Computed values

Crystal; Space group; System; Theory; Remark; Result
aqueous reaction H15FSi10 (SMILES F[SiH]1[SiH]2[SiH2][SiH]3[SiH2][SiH]([SiH2]2)[SiH2][SiH]1[SiH2]3) + S(O)2(OH)(OOH) → H15FOSi10 (SMILES F[SiH]1O[SiH]2[SiH2][SiH]3[SiH2][SiH]([SiH2]2)[SiH2][SiH]1[SiH2]3) + H2SO4; -; solutes in molecular (undissociated) form, 1 M in pure water, implicit solvation only; LC-ωPBE-D3(BJ)/SMD//B3LYP-D4; checked against only a few measurements; Gibbs free energy of reaction at 25 °C -514.5 kJ mol⁻¹
monoclinic ZrO2; P21/c; Y on Zr's site, charge 0, spin 1/2, about C1 symmetry, nucleus: Zr with 7 O at 2.05 to 2.25 Å, 2.17 Å from the atom with the most spin; PBEsol on HSE06 geometries; "a lower, rearranged state exists; the isotropic part is numerically unsure by about 3 MHz; the isotropic part lacks core polarization"; isotropic ⁹¹Zr HFCC 7.11 MHz
cubic boron nitride; -; H-C pair (H_{i}–C_{B}), charge +1, spin 1/2, about C3v symmetry, nucleus: B with 4 N at 1.53 to 1.57 Å, 2.3 Å from the atom with the most spin, mean of 3 alike; hybrid DFT (HSE06); in a test radical the isotropic part was over 25% off the all-electron value; "a_iso(¹¹B) 18.7 MHz; dipolar hyperfine coupling T of ¹¹B (A∥ = a_iso + 2T) 2.23 MHz"
bilayer of GaSe-type GaInS2 (S-In-Ga-S from the bottom) on GaSe-type GaInS2 (S-Ga-In-S from the bottom) sliding from AbbA BccB to AbbA CaaC stacking; -; stacking sequence read from the bottom up, capital letters denote anions; optB86b-vdW; not checked against measurements; "lattice const. (fixed to the 1L value) 3.724 Å; change in the electrostatic potential offset (upper vacuum plateau minus lower) 6.7 mV; switchable 2D polarisation (half the magnitude of the change in vertical dipole per unit area) 0.030 pC/m; ideal interlayer shear strength 297 MPa; 2D elastic stiffness constant C11 of the monolayer 70.1 N/m; 2D elastic stiffness constant C12 of the monolayer 18.3 N/m"
amorphous In-Ga-Zn oxide (In:Ga:Zn = 2:1:2); -; "O atom (bonded to 1 In and 2 Zn; 3.45 Å from the defect) at interstitial H (charge +1; as a hydroxyl; nearest metals Zn at 2.5 Å, In at 2.6 Å, In at 2.7 Å, Zn at 2.9 Å and In at 3.1 Å)"; HSE06 on r2SCAN geometries; "such values missed their lab check; a learned potential made the glass"; NQCC C_Q for ¹⁷O 4.90 MHz
TiCl4 + PH3 → Ti(PH2)Cl3 + HCl (gas-phase protonolysis); -; -; ωB97X-D3(BJ); -; "entropy of activation at 298 K and 1 bar (singlet pathway, from separated reactants) -130.2 J/(mol K); change in zero-point energy on going from the free reactants to the singlet transition state -3.6 kJ mol⁻¹"
germanium; -; P-Bi pair (P_{Ge}–Bi_{Ge}), at the measured lattice, charge +1, spin 1/2, about Cs symmetry, nucleus: Ge with 4 Ge at 2.44 to 2.45 Å, 5.95 Å from the atom with the most spin, mean of 2 alike; PBEsol on HSE06 geometries; "this charge is never the stable one; the isotropic part lacks core polarization"; "a_iso(⁷³Ge) -15.4 MHz; b(⁷³Ge) (hyperfine tensor with A∥ = a + 2b) -0.30 MHz"
amorphous indium gallium zinc oxide with an atomic ratio of In:Ga:Zn = 2:3:1; -; O atom (neighbours Ga at 1.83 Å (which has 4 O), Zn at 1.92 Å (4 O), In at 2.09 Å (6 O)), non-defective cell, melt-quench realization 7; LAK ΔSCF on r2SCAN geometries; "not checked against measurements; a learned potential made the glass"; XPS chemical shift ΔE_b of the O 1s level relative to its mean in the defect-free film -0.09 eV